First-principles data

crystal; symmetry; system; method; remark; lowest stable charge state [e]
wurtzite CdSe; P6₃mc; Hᵢ; r²SCAN+rVV10 with HSE06 band edges; a charge may not be stable; -1
romarchite (SnO); -; Au_Sn; DD-RSH-CAM; "a charge may not be stable; this method missed its lab check"; -2
beta-Si₃N₄; P6₃/m; Rh_Si; r²SCAN with HSE06 band edges; "a charge may not be stable; the carriers may be the host's own; a further charge may be stable"; -5
HfZrO₄; P1̄; Ga_Zr, an ordered alloy; HSE06 hybrid DFT; "a charge may not be stable; the carriers may be the host's own; a further charge may be stable; not checked against measurements"; -3
rutile SnO₂; -; Auᵢ; HSE06 hybrid DFT; "a lower state may be missing; a further charge may be stable; this method missed its lab check"; 0.00
cubic Sc2O3; Ia-3; interstitial Cr; r²SCAN with HSE06 band edges; "a lower state may be missing; a further charge may be stable"; 0.00
zinc-blende GaAs; F4̄3m; Ir_Ga; HSE06 hybrid DFT; -; -1
rhombohedral LiNbO₃; R3c; Mgᵢ; DD-RSH-CAM; "a lower state may be missing; a further charge may be stable; this method missed its lab check"; 0.00
In₄AsP₃; P4̄3m; Crᵢ, an ordered alloy; r²SCAN+rVV10 with HSE06 band edges; "a lower state may be missing; a further charge may be stable"; 0.00
MgAl₂O₄ spinel; Fd3̄m; Mo_Mg; r²SCAN with HSE06 band edges; a charge may not be stable; -2
alpha-quartz SiO2; P3221; interstitial Ag; DD-RSH-CAM; "a lower state may be missing; this method missed its lab check"; -1
alpha-Al₂O₃; -; Moᵢ; HSE06 hybrid DFT; "a lower state may be missing; this method missed its lab check"; -2